{"compound": "ordered Cd₀.₂₅Zn₀.₇₅S", "space_group": "P3m1", "system": "(112̄0)-oriented surface, 7.8 Å thick", "method": "DFT (PBE)", "surface energy σ [J m-2]": 0.32}
{"compound": "ordered Ta₀.₅Nb₀.₅Ru", "space_group": "P2/m", "system": "(1 0 0)-oriented surface, 4.5 Å thick", "method": "DFT (r2SCAN)", "remark": "doubtful: it includes the strain energy of another functional's geometry", "surface energy σ [J m-2]": 2.22}
{"compound": "pyrite-type platinum dibismuthide", "space_group": "Pa3̄", "system": "(0 0 1)-oriented surface, 13.4 Å thick", "method": "RPBE", "remark": "doubtful: it includes the strain energy of another functional's geometry", "surface energy σ [J m-2]": 0.56}
{"compound": "Pt₂Ga₃", "space_group": "P3̄m1", "system": "(0001)-oriented surface, 15.8 Å thick", "method": "PET-OMAD-S (machine-learned potential)", "surface energy σ [J m-2]": 1.13}
{"compound": "Pb₄SnS₂Te₃", "space_group": "R3̄m", "system": "(112̄0)-oriented surface, 8.8 Å thick", "method": "DFT (r2SCAN)", "surface energy σ [J m-2]": 0.20}
{"compound": "In2GaNAs2", "space_group": "Imm2", "system": "(100) surface, 5.9 Å film", "method": "DFT (r2SCAN)", "remark": "doubtful: it includes the strain energy of another functional's geometry", "surface energy σ [J m-2]": 0.54}
{"compound": "TiS (titanium monosulphide)", "space_group": "P6₃/mmc", "system": "(101̄0)-oriented surface, 5.6 Å thick", "method": "DFT (PBEsol)", "surface energy σ [J m-2]": 1.16}
{"compound": "TiO (titanium(II) oxide)", "space_group": "P6̄2m", "system": "(101̄0)-oriented surface, 11.4 Å thick", "method": "PBE+rVV10L+U", "remark": "doubtful: it includes the strain energy of another functional's geometry", "surface energy σ [J m-2]": 2.09}